We ran PBE on cubic perovskite CsMgF3 (ε_biax = +1.6% in the (001) plane) and found that its average volume per atom is 15.9 Å³/atom.